Relaxed structures from a DFT study of B on Ga's site at the Ga core of the 90° Shockley partial in GaSb (F-43m)

They can include metastable forms and reference structures, such as a clean host or a free molecule. Learned potentials proposed many of the starting structures, and made any amorphous part.

The defect in the dipole's cell (BGa287Sb288), relaxed in r2SCAN:
576
Lattice="21.2393 -21.3152 0.0118 23.7565 21.3152 -0.032 0 0 17.3492" pbc="T T T"
Sb 22.131 -18.206 0.013
Ga 24.607 -17.307 0.012
Sb 24.492 -14.651 0.008
Sb 16.974 -14.635 0.011
Ga 19.485 -13.747 0.014
Ga 26.959 -13.72 0.002
Sb 11.881 -11.091 0.022
Sb 19.444 -11.085 0.01
Sb 26.922 -11.08 -0.001
Ga 21.954 -10.204 0.006
Sb 29.43 -7.579 -0.006
Sb 21.984 -7.545 0.008
Ga 24.492 -6.656 0.002
Ga 31.918 -6.71 0.016
Ga 9.302 -6.618 0.019
Ga 16.983 -6.642 0.002
Sb 31.965 -4.058 0.016
Sb 9.217 -3.954 0.022
Sb 17.104 -3.981 -0.004
Sb 24.609 -3.995 0.002
Ga 4.146 -3.098 0.02
Ga 19.655 -3.106 0
Ga 27.121 -3.103 -0.007
Sb 20.007 -0.458 0.003
Ga 1.228 0.449 0.038
Sb 22.844 3.105 -0.004
Sb 38.353 3.064 0.006
Sb 15.526 3.247 -0.006
Ga 25.371 4.01 -0.004
Ga 40.851 4.02 -0.01
Ga 18.002 4.063 -0.002
Sb 33.096 6.606 0.024
Sb 18.069 6.693 0.003
Sb 25.497 6.668 -0.002
Ga 28.019 7.55 0.002
Ga 35.627 7.527 -0.005
Ga 20.552 7.568 -0.004
Sb 20.575 10.213 0.001
Sb 28.061 10.214 -0.001
Ga 15.579 11.006 0.024
Ga 23.061 11.11 -0.008
Ga 30.578 11.102 0.013
Sb 23.024 13.766 -0.01
Sb 30.555 13.771 -0.003
Ga 18.041 14.557 -0.015
Ga 25.515 14.659 -0.011
Sb 25.408 17.316 -0.018
Ga 20.396 18.176 -0.016
Sb 3.769 -0.445 0.105
Ga 8.662 0.497 0.09
Ga 33.071 3.911 0.07
Sb 15.569 13.651 0.066
Ga 34.465 -3.267 0.189
Ga 14.938 0.697 0.344
Sb 34.982 -0.686 0.697
Ga 12.628 0.734 1.294
Sb 11.755 3.261 1.779
Sb 37.622 -0.659 1.919
Sb 13.232 -3.855 2.012
Ga 9.445 7.507 2.047
Sb 30.643 -11.163 2.115
Ga 13.174 -6.543 2.1
Ga 15.859 -3.039 2.142
Sb 31.1 -0.501 2.122
Ga 26.275 0.458 2.093
Ga 42.51 0.471 2.14
Sb 4.662 3.108 2.136
Ga 7.114 4.06 2.076
Ga 14.219 4.157 2.078
Ga 24.119 18.196 2.148
Sb 18.394 -18.191 2.179
Ga 20.887 -17.292 2.182
Sb 20.755 -14.639 2.177
Sb 28.194 -14.623 2.152
Ga 15.658 -13.791 2.181
Ga 23.248 -13.754 2.172
Sb 15.65 -11.101 2.173
Sb 23.202 -11.099 2.171
Ga 33.123 -10.304 2.153
Ga 10.622 -10.157 2.195
Ga 18.176 -10.204 2.182
Ga 25.692 -10.205 2.169
Sb 33.112 -7.676 2.161
Sb 25.715 -7.553 2.169
Sb 10.635 -7.459 2.183
Sb 18.21 -7.531 2.188
Ga 20.739 -6.656 2.178
Ga 28.212 -6.685 2.16
Sb 5.462 -3.956 2.195
Sb 20.863 -3.993 2.185
Sb 28.303 -4.026 2.162
Ga 38.002 -3.276 2.168
Ga 30.796 -3.16 2.187
Ga 23.39 -3.093 2.167
Ga 7.968 -2.997 2.222
Sb 16.398 -0.422 2.242
Sb 23.723 -0.443 2.152
Ga 18.892 0.447 2.2
Ga 5.095 0.461 2.246
Sb 19.138 3.102 2.171
Sb 26.63 3.105 2.153
Ga 36.935 3.862 2.168
Ga 21.636 4.001 2.171
Ga 29.202 3.968 2.161
Sb 29.293 6.643 2.162
Sb 36.884 6.572 2.157
Sb 21.761 6.657 2.166
Sb 14.352 6.759 2.165
Ga 31.838 7.508 2.206
Ga 16.846 7.561 2.171
Ga 24.259 7.563 2.167
Sb 16.851 10.19 2.186
Sb 24.304 10.223 2.165
Sb 31.867 10.204 2.179
Ga 19.326 11.087 2.168
Ga 26.809 11.121 2.165
Sb 19.288 13.732 2.169
Sb 26.79 13.784 2.161
Ga 21.762 14.636 2.16
Ga 29.298 14.693 2.168
Sb 21.651 17.288 2.15
Sb 23.771 20.854 2.161
Ga 35.585 -6.827 2.273
Sb 34.286 3.009 2.293
Sb 35.559 -4.194 2.375
Sb 7.691 -0.328 2.404
Ga 33.546 0.443 2.612
Sb 12.638 -0.32 3.839
Ga 10.669 4.106 4.13
Ga 12.067 -2.93 4.211
Sb 41.227 -0.464 4.246
Ga 29.868 0.447 4.242
Ga 38.652 0.452 4.202
Sb 15.369 3.106 4.24
Sb 10.652 6.73 4.244
Sb 22.161 -18.198 4.337
Ga 24.648 -17.305 4.325
Sb 24.488 -14.658 4.338
Sb 16.971 -14.647 4.344
Ga 19.485 -13.758 4.343
Ga 26.963 -13.767 4.335
Sb 19.447 -11.097 4.343
Sb 26.91 -11.124 4.331
Ga 29.404 -10.293 4.295
Ga 14.394 -10.153 4.333
Ga 21.957 -10.214 4.34
Sb 29.388 -7.652 4.317
Sb 21.988 -7.555 4.34
Sb 14.41 -7.459 4.307
Ga 31.881 -6.86 4.329
Ga 24.49 -6.657 4.335
Sb 31.88 -4.242 4.328
Sb 24.607 -4.001 4.331
Ga 4.116 -3.111 4.35
Ga 19.618 -3.082 4.35
Ga 27.113 -3.113 4.326
Sb 3.763 -0.452 4.348
Sb 27.38 -0.457 4.303
Ga 1.254 0.461 4.325
Sb 22.859 3.105 4.335
Sb 38.322 3.097 4.32
Sb 8.207 3.23 4.319
Ga 17.871 3.982 4.31
Ga 25.387 4.005 4.326
Ga 40.847 4.007 4.307
Sb 18.026 6.634 4.338
Sb 25.513 6.67 4.328
Ga 20.516 7.529 4.331
Ga 35.628 7.512 4.337
Ga 13.124 7.594 4.331
Ga 28.036 7.564 4.327
Sb 13.117 10.217 4.338
Sb 20.555 10.182 4.331
Sb 28.087 10.238 4.328
Ga 23.042 11.092 4.333
Ga 30.61 11.15 4.337
Sb 23.01 13.749 4.329
Sb 30.621 13.84 4.329
Ga 18.052 14.594 4.347
Ga 25.5 14.644 4.326
Sb 25.387 17.3 4.318
Ga 20.409 18.2 4.314
Sb 11.881 -11.102 4.357
Ga 16.957 -6.601 4.355
Ga 9.387 -6.484 4.357
Sb 39.216 -4.073 4.363
Sb 17.044 -3.929 4.365
Sb 9.408 -3.77 4.356
Sb 19.979 -0.436 4.423
Ga 15.129 0.436 4.385
Ga 22.531 0.454 4.359
Sb 30.429 3.063 4.359
Sb 33.09 6.596 4.407
Ga 15.617 11.028 4.365
Sb 15.602 13.655 4.406
Ga 34.289 -3.296 4.541
Ga 33.054 3.899 4.468
Ga 8.782 0.662 4.7
Sb 33.801 -0.699 5.068
Ga 11.062 0.663 5.705
Sb 31.148 -0.676 6.259
Sb 11.801 3.159 6.325
Sb 37.667 -0.504 6.436
Ga 42.497 0.458 6.42
Ga 9.429 7.569 6.437
Sb 18.376 -18.201 6.508
Ga 20.879 -17.306 6.507
Sb 20.744 -14.65 6.515
Sb 28.189 -14.611 6.52
Ga 23.241 -13.77 6.511
Ga 15.706 -13.736 6.513
Sb 15.674 -11.064 6.499
Sb 23.194 -11.113 6.51
Sb 30.634 -11.111 6.482
Ga 33.119 -10.256 6.518
Ga 10.622 -10.158 6.523
Ga 18.197 -10.191 6.51
Ga 25.684 -10.221 6.498
Sb 25.698 -7.572 6.503
Sb 33.109 -7.63 6.528
Sb 10.631 -7.459 6.523
Sb 18.228 -7.528 6.506
Ga 20.754 -6.654 6.508
Ga 28.197 -6.729 6.49
Ga 13.164 -6.53 6.489
Sb 28.255 -4.082 6.498
Sb 5.428 -3.999 6.51
Sb 20.876 -3.996 6.504
Sb 13.206 -3.833 6.471
Ga 30.742 -3.278 6.477
Ga 37.963 -3.169 6.511
Ga 23.403 -3.099 6.503
Ga 7.922 -3.044 6.51
Sb 23.745 -0.451 6.516
Ga 26.255 0.473 6.496
Sb 4.603 3.115 6.507
Sb 19.086 3.096 6.491
Sb 26.608 3.118 6.507
Ga 14.288 4.002 6.456
Ga 21.606 3.986 6.49
Ga 29.161 4.005 6.499
Ga 37.045 3.992 6.529
Ga 7.047 4.071 6.517
Sb 21.749 6.647 6.5
Sb 14.326 6.652 6.48
Sb 29.278 6.67 6.506
Sb 36.952 6.661 6.503
Ga 16.811 7.523 6.508
Ga 24.253 7.545 6.496
Ga 31.815 7.548 6.542
Sb 16.842 10.165 6.531
Sb 24.297 10.206 6.498
Sb 31.859 10.231 6.516
Ga 19.324 11.057 6.502
Ga 26.803 11.098 6.497
Sb 19.299 13.703 6.5
Sb 26.774 13.76 6.493
Ga 21.762 14.644 6.496
Ga 29.279 14.657 6.492
Sb 21.657 17.303 6.488
Ga 24.129 18.209 6.487
Sb 23.806 20.872 6.463
Ga 35.596 -6.806 6.579
Sb 35.568 -4.175 6.649
Ga 15.803 -2.993 6.554
Sb 7.33 -0.432 6.622
Ga 4.852 0.454 6.561
Ga 18.656 0.455 6.579
Sb 34.522 3.063 6.636
Sb 16.049 -0.334 6.737
Ga 35.238 0.489 6.945
Sb 11.073 -0.393 8.216
Ga 30.136 0.446 8.544
Sb 14.436 -7.491 8.642
Ga 11.711 -2.986 8.556
Sb 27.551 -0.467 8.595
Sb 41.39 -0.464 8.627
Ga 38.906 0.438 8.554
Sb 30.47 3.09 8.636
Ga 10.685 4.087 8.554
Sb 10.649 6.712 8.604
Ga 13.133 7.555 8.646
Sb 22.125 -18.206 8.687
Ga 24.6 -17.307 8.684
Sb 24.49 -14.651 8.682
Sb 16.978 -14.635 8.685
Ga 19.489 -13.748 8.688
Ga 26.955 -13.716 8.674
Sb 11.88 -11.086 8.697
Sb 19.448 -11.085 8.685
Sb 26.921 -11.076 8.672
Ga 14.402 -10.175 8.67
Ga 21.959 -10.207 8.681
Ga 29.414 -10.214 8.651
Sb 29.429 -7.57 8.668
Sb 21.987 -7.546 8.682
Ga 24.495 -6.657 8.677
Ga 31.919 -6.706 8.69
Ga 9.303 -6.608 8.695
Ga 16.979 -6.634 8.676
Sb 31.966 -4.056 8.689
Sb 39.209 -4.101 8.655
Sb 17.096 -3.973 8.67
Sb 24.611 -3.996 8.676
Sb 9.214 -3.944 8.697
Ga 4.148 -3.099 8.694
Ga 19.649 -3.1 8.675
Ga 27.126 -3.112 8.668
Sb 19.996 -0.452 8.675
Ga 1.23 0.451 8.713
Ga 22.511 0.459 8.657
Sb 8.269 3.109 8.655
Sb 22.825 3.107 8.671
Sb 38.361 3.067 8.68
Sb 15.495 3.235 8.674
Ga 33.073 3.911 8.744
Ga 25.357 4.009 8.671
Ga 40.863 4.021 8.665
Ga 17.975 4.054 8.674
Sb 33.097 6.607 8.698
Sb 18.06 6.686 8.678
Sb 25.494 6.667 8.672
Ga 28.017 7.549 8.677
Ga 35.628 7.53 8.67
Ga 20.544 7.564 8.67
Sb 13.126 10.181 8.655
Sb 20.572 10.211 8.675
Sb 28.06 10.214 8.673
Ga 15.608 11.045 8.698
Ga 23.059 11.109 8.667
Ga 30.578 11.103 8.688
Sb 15.584 13.681 8.741
Sb 23.023 13.765 8.665
Sb 30.555 13.774 8.672
Ga 18.054 14.574 8.66
Ga 25.514 14.659 8.663
Sb 25.409 17.317 8.656
Ga 20.404 18.185 8.659
Sb 3.773 -0.444 8.78
Ga 8.597 0.432 8.759
Ga 34.466 -3.264 8.864
Ga 14.931 0.677 9.027
Sb 34.985 -0.685 9.37
Ga 12.647 0.682 10.044
Sb 37.624 -0.655 10.593
Sb 13.218 -3.826 10.694
Sb 11.861 3.168 10.732
Sb 28.189 -14.616 10.824
Sb 15.651 -11.099 10.844
Sb 23.205 -11.101 10.847
Sb 30.63 -11.104 10.818
Ga 33.128 -10.29 10.833
Ga 25.695 -10.203 10.847
Sb 33.114 -7.665 10.839
Sb 25.717 -7.553 10.845
Ga 28.216 -6.692 10.844
Ga 13.169 -6.522 10.779
Sb 28.307 -4.032 10.841
Ga 38.003 -3.271 10.843
Ga 23.391 -3.093 10.841
Ga 15.853 -3.034 10.822
Sb 31.104 -0.502 10.797
Sb 23.723 -0.443 10.822
Ga 26.276 0.456 10.765
Ga 42.515 0.474 10.818
Sb 4.601 3.103 10.844
Sb 26.628 3.104 10.822
Ga 36.939 3.862 10.841
Ga 21.616 4.001 10.849
Ga 29.201 3.968 10.833
Ga 7.031 4.064 10.785
Ga 14.274 4.151 10.813
Sb 29.293 6.643 10.836
Sb 36.886 6.573 10.831
Sb 21.756 6.656 10.84
Sb 14.35 6.759 10.842
Ga 9.418 7.587 10.765
Ga 16.844 7.562 10.848
Ga 24.255 7.561 10.841
Sb 24.301 10.222 10.84
Ga 19.329 11.088 10.845
Ga 26.806 11.119 10.84
Sb 19.291 13.734 10.844
Sb 26.787 13.782 10.836
Ga 21.764 14.637 10.835
Ga 29.295 14.689 10.843
Sb 21.654 17.29 10.826
Ga 24.122 18.198 10.824
Sb 23.777 20.856 10.839
Sb 18.403 -18.188 10.859
Ga 20.898 -17.291 10.866
Sb 20.756 -14.639 10.854
Ga 15.66 -13.79 10.853
Ga 23.25 -13.757 10.85
Ga 10.622 -10.151 10.87
Ga 18.177 -10.203 10.854
Sb 10.633 -7.451 10.86
Sb 18.211 -7.529 10.86
Ga 20.741 -6.655 10.851
Sb 5.457 -3.961 10.873
Sb 20.863 -3.991 10.856
Ga 30.798 -3.162 10.863
Ga 7.964 -3.011 10.912
Sb 16.401 -0.42 10.927
Ga 5.09 0.461 10.93
Ga 18.893 0.451 10.881
Sb 19.112 3.107 10.859
Ga 31.839 7.509 10.88
Sb 16.854 10.193 10.862
Sb 31.868 10.206 10.854
Ga 35.588 -6.818 10.95
Sb 34.289 3.009 10.966
Sb 35.561 -4.187 11.052
Sb 7.681 -0.347 11.104
Ga 33.549 0.442 11.287
Sb 12.641 -0.321 12.594
Ga 12.064 -2.93 12.92
Sb 41.227 -0.463 12.921
Ga 29.87 0.446 12.916
Ga 38.652 0.452 12.878
Sb 10.656 6.737 12.92
Sb 22.16 -18.198 13.036
Ga 24.646 -17.304 13.048
Sb 24.486 -14.657 13.021
Sb 16.972 -14.647 13.018
Ga 19.485 -13.758 13.019
Ga 26.96 -13.765 13.009
Sb 11.882 -11.102 13.029
Sb 19.447 -11.097 13.016
Sb 26.91 -11.123 13.012
Ga 29.404 -10.292 13.015
Ga 14.394 -10.153 13.003
Ga 21.957 -10.214 13.014
Sb 29.389 -7.651 13.014
Sb 21.989 -7.555 13.013
Sb 14.411 -7.459 12.977
Ga 31.882 -6.86 13.01
Ga 24.491 -6.657 13.01
Ga 16.958 -6.602 13.029
Ga 9.387 -6.485 13.039
Sb 31.881 -4.242 13.007
Sb 39.217 -4.072 13.037
Sb 24.608 -4.001 13.005
Sb 17.046 -3.929 13.039
Sb 9.408 -3.771 13.047
Ga 4.117 -3.109 13.03
Ga 19.621 -3.083 13.022
Ga 27.115 -3.113 13.002
Sb 3.765 -0.45 13.035
Sb 27.382 -0.457 12.977
Ga 1.255 0.462 13.008
Ga 22.537 0.454 13.033
Sb 15.371 3.108 12.986
Sb 22.861 3.105 13.004
Sb 30.43 3.063 13.031
Sb 38.322 3.097 12.996
Sb 8.197 3.244 12.993
Ga 17.872 3.984 13.027
Ga 25.389 4.005 12.996
Ga 40.848 4.007 12.983
Ga 10.666 4.114 12.973
Sb 18.029 6.636 13.015
Sb 25.513 6.67 13.001
Ga 20.519 7.53 13.008
Ga 35.629 7.512 13.01
Ga 13.128 7.599 13.011
Ga 28.036 7.564 13.001
Sb 13.118 10.22 13.015
Sb 20.556 10.183 13.008
Sb 28.088 10.238 13.002
Ga 15.618 11.03 13.039
Ga 23.042 11.093 13.009
Ga 30.61 11.15 13.013
Sb 23.011 13.75 13.005
Sb 30.621 13.841 13.005
Ga 18.053 14.595 13.022
Ga 25.501 14.645 13.002
Sb 25.388 17.301 12.995
Ga 20.41 18.2 12.989
Sb 19.986 -0.436 13.098
Ga 15.144 0.435 13.078
Ga 33.055 3.898 13.14
Sb 33.091 6.595 13.081
Sb 15.603 13.656 13.081
Ga 34.289 -3.295 13.219
Ga 8.784 0.685 13.384
Sb 33.8 -0.7 13.743
Ga 11.049 0.733 14.437
Sb 31.148 -0.674 14.937
Sb 37.663 -0.507 15.109
Ga 42.492 0.455 15.096
Ga 9.454 7.494 15.149
Sb 23.801 20.87 15.14
Sb 18.368 -18.203 15.189
Ga 20.868 -17.307 15.192
Sb 20.742 -14.65 15.193
Sb 28.189 -14.61 15.192
Ga 23.239 -13.767 15.19
Ga 15.705 -13.738 15.186
Sb 30.648 -11.167 15.185
Sb 15.674 -11.067 15.17
Sb 23.19 -11.111 15.187
Ga 33.115 -10.267 15.199
Ga 10.623 -10.163 15.198
Ga 18.197 -10.193 15.183
Ga 25.68 -10.221 15.177
Sb 25.697 -7.572 15.181
Sb 33.107 -7.64 15.207
Sb 10.634 -7.466 15.199
Sb 18.23 -7.531 15.178
Ga 20.754 -6.655 15.181
Ga 28.193 -6.722 15.175
Ga 13.171 -6.549 15.166
Sb 28.254 -4.076 15.177
Sb 5.436 -3.987 15.188
Sb 20.878 -3.998 15.176
Sb 13.219 -3.858 15.153
Ga 30.742 -3.276 15.154
Ga 37.96 -3.174 15.186
Ga 23.405 -3.099 15.176
Ga 7.928 -3.018 15.2
Ga 15.811 -2.998 15.232
Sb 23.75 -0.452 15.19
Ga 4.861 0.457 15.245
Ga 26.258 0.476 15.168
Sb 4.655 3.12 15.215
Sb 19.117 3.092 15.177
Sb 26.612 3.12 15.177
Ga 14.231 4.015 15.182
Ga 21.629 3.989 15.168
Ga 29.163 4.006 15.171
Ga 37.041 3.991 15.202
Ga 7.113 4.079 15.227
Sb 21.755 6.65 15.174
Sb 14.335 6.657 15.156
Sb 29.278 6.67 15.18
Sb 36.951 6.66 15.177
Ga 16.819 7.528 15.183
Ga 24.259 7.548 15.17
Ga 31.816 7.547 15.216
Sb 16.84 10.165 15.206
Sb 24.302 10.209 15.173
Sb 31.859 10.229 15.19
Ga 19.322 11.058 15.178
Ga 26.807 11.102 15.171
Sb 19.298 13.703 15.175
Sb 26.779 13.765 15.168
Ga 21.761 14.643 15.172
Ga 29.285 14.666 15.167
Sb 21.656 17.301 15.163
Ga 24.127 18.208 15.163
Ga 35.593 -6.813 15.256
Sb 35.565 -4.181 15.325
Sb 7.348 -0.395 15.327
Ga 18.672 0.451 15.258
Sb 34.52 3.062 15.311
Sb 11.692 3.258 15.277
Sb 16.069 -0.338 15.42
Ga 35.236 0.488 15.621
Sb 11.084 -0.441 16.878
Ga 11.723 -3.025 17.232
Ga 30.134 0.449 17.219
Ga 38.901 0.435 17.229
B 10.671 4.098 17.233
Ga 14.405 -10.187 17.344
Ga 29.419 -10.227 17.326
Sb 14.443 -7.508 17.316
Sb 39.201 -4.114 17.329
Sb 27.549 -0.461 17.271
Sb 41.383 -0.471 17.301
Ga 22.52 0.458 17.333
Sb 30.469 3.092 17.311
Sb 8.537 3.218 17.319
Sb 10.652 6.426 17.27
Ga 13.086 7.475 17.32
Sb 13.092 10.119 17.33
